Calculated properties

When a Cu(i)^× center in ScPbIO6 (#149) (27-atom cell, from the pure elements) is calculated with r2SCAN (remark: doubtful: two programs disagree under PBEsol), the E_f is 1.3 eV. We ran BLYP on a neutral Ru-on-B antisite in TaRu3B (Pm-3m) (40-atom cell, from the pure elements) (remark: doubtful: it includes the strain energy of another functional's geometry) and found that its E_f is 7.2 eV.